First-principles data

| compound | case | method | p contribution to the site's PAW-sphere spin magnetisation [electrons] |
|---|---|---|---|
| monoclinic hafnium(IV) oxide | Sc_Hf-Si_Hf, charge -2, spin 1/2, about C1 symmetry, nucleus: O with 1 Si at 1.68 Å and 2 Hf at 2.11 to 2.19 Å, 1.68 Å from the atom with the most spin | hybrid DFT (HSE06) | 0.036 |